{"formula": "amorphous InGaZnO4 of low density (4.75 g/cm³)", "case": "O atom (bonded to 3 In; 2.87 Å from the defect) at interstitial H (charge -1; as a hydroxyl; nearest metals In at 2.5 Å, Zn at 2.5 Å, In at 2.8 Å, Ga at 2.9 Å and In at 3.0 Å)", "xc": "r2SCAN", "remark": "not checked against measurements; a learned potential made the glass; metals trap two of the electrons, and in HSE06 such forms are almost never as stable as charge +1; without the cell's charged background, about 0.2 eV higher per unit of positive charge; with the core hole its sign may differ", "initial-state O 1s core-level binding energy shift relative to the O average in the defect-free film [eV]": -0.53, "initial-state ΔBE(O 1s) vs. the same atom without the defect [eV]": -0.46}
{"formula": "amorphous phase of In-Ga-Zn-O with 3:1:2 cation stoichiometry", "case": "O atom (bonded to 3 In and 1 Zn; 3.17 Å from the defect) at interstitial H (charge -1; as H on metal; nearest metals In at 1.8 Å, In at 2.1 Å, Zn at 2.6 Å, Ga at 3.1 Å and In at 3.2 Å)", "xc": "r2SCAN", "remark": "not checked against measurements; a learned potential made the glass; usually not the lowest form at this charge; without the cell's charged background, about 0.2 eV higher per unit of positive charge; with the core hole its sign may differ", "initial-state O 1s core-level binding energy shift relative to the O average in the defect-free film [eV]": 0.26, "initial-state ΔBE(O 1s) vs. the same atom without the defect [eV]": 0.04}
{"formula": "amorphous In-Ga oxide (In:Ga = 3:1)", "case": "O atom (bonded to 3 In; 2.93 Å from the defect) at an O vacancy holding one H (charge +1; as H on metal; the missing O was bonded to 4 In; nearest metals In at 2.0 Å, In at 2.4 Å, In at 2.5 Å, In at 2.6 Å and In at 3.2 Å)", "xc": "r2SCAN", "remark": "not checked against measurements; a learned potential made the glass; without the cell's charged background, about 0.2 eV higher per unit of positive charge; with the core hole its sign may differ", "initial-state O 1s core-level binding energy shift relative to the O average in the defect-free film [eV]": -0.25, "initial-state ΔBE(O 1s) vs. the same atom without the defect [eV]": 0.02}
{"formula": "amorphous phase of In-Ga-Zn-O with 4:1:1 cation stoichiometry", "case": "O atom (bonded to 4 In; 3.52 Å from the defect) at an O vacancy (charge +2; the missing O was bonded to 3 In and 1 Zn; nearest metals In at 2.4 Å, In at 2.6 Å, Zn at 2.6 Å, In at 2.7 Å and In at 3.3 Å)", "xc": "r2SCAN", "remark": "not checked against measurements; a learned potential made the glass; without the cell's charged background, about 0.2 eV higher per unit of positive charge; with the core hole its sign may differ", "initial-state O 1s core-level binding energy shift relative to the O average in the defect-free film [eV]": 0.71, "initial-state ΔBE(O 1s) vs. the same atom without the defect [eV]": 0.10}
{"formula": "amorphous indium zinc oxide with an atomic In:Zn ratio of 1:2", "case": "O atom (bonded to 1 In and 3 Zn; 3.14 Å from the defect) at an O vacancy holding one H (charge +1; as H on metal; the missing O was bonded to 2 In and 2 Zn; nearest metals Zn at 2.0 Å, Zn at 2.1 Å, In at 2.1 Å, In at 2.4 Å and Zn at 3.4 Å)", "xc": "r2SCAN", "remark": "not checked against measurements; a learned potential made the glass; without the cell's charged background, about 0.2 eV higher per unit of positive charge; with the core hole its sign may differ", "initial-state O 1s core-level binding energy shift relative to the O average in the defect-free film [eV]": -0.23, "initial-state ΔBE(O 1s) vs. the same atom without the defect [eV]": 0.06}
{"formula": "amorphous In-Ga-Zn oxide (In:Ga:Zn = 4:2:3)", "case": "O atom (bonded to 2 In and 2 Zn; 3.57 Å from the defect) at an O vacancy holding one H (charge -1; as H on metal; the missing O was bonded to 1 In, 1 Ga and 2 Zn; nearest metals In at 1.4 Å, In at 2.1 Å, In at 2.1 Å, Zn at 3.0 Å and Ga at 3.4 Å)", "xc": "r2SCAN", "remark": "not checked against measurements; a learned potential made the glass; metals trap two of the electrons, and in HSE06 such forms are almost never as stable as charge +1; without the cell's charged background, about 0.2 eV higher per unit of positive charge; with the core hole its sign may differ", "initial-state O 1s core-level binding energy shift relative to the O average in the defect-free film [eV]": 0.03, "initial-state ΔBE(O 1s) vs. the same atom without the defect [eV]": -0.23}
{"formula": "amorphous phase of In-Ga-Zn-O with 5:1:3 cation stoichiometry", "case": "O atom (of a hydroxyl; neighbours Zn at 2.07 Å (which has 4 O), In at 2.19 Å (6 O), In at 2.29 Å (6 O); H at 0.987 Å; 0.99 Å from the defect) at interstitial H (charge -1; as a hydroxyl; nearest metals Zn at 2.4 Å, Zn at 2.4 Å, In at 2.7 Å, In at 2.7 Å and Ga at 2.7 Å)", "xc": "r2SCAN", "remark": "not checked against measurements; a learned potential made the glass; it may ionize in a larger cell; metals trap two of the electrons, and in HSE06 such forms are almost never as stable as charge +1; without the cell's charged background, about 0.2 eV higher per unit of positive charge; with the core hole its sign may differ", "initial-state O 1s core-level binding energy shift relative to the O average in the defect-free film [eV]": 1.24, "initial-state ΔBE(O 1s) vs. the same atom without the defect [eV]": 0.99}
{"formula": "amorphous indium gallium oxide with an atomic In:Ga ratio of 2:1", "case": "O atom (bonded to 4 In; to 3 In without the defect; 2.76 Å from the defect) at interstitial H (charge -1; as H on metal; nearest metals In at 1.8 Å, In at 2.2 Å, In at 2.5 Å, In at 3.0 Å and In at 3.2 Å)", "xc": "r2SCAN", "remark": "not checked against measurements; a learned potential made the glass; usually not the lowest form at this charge; includes a lasting rearrangement of the glass; without the cell's charged background, about 0.2 eV higher per unit of positive charge; with the core hole its sign may differ", "initial-state O 1s core-level binding energy shift relative to the O average in the defect-free film [eV]": -0.43, "initial-state ΔBE(O 1s) vs. the same atom without the defect [eV]": 0.14}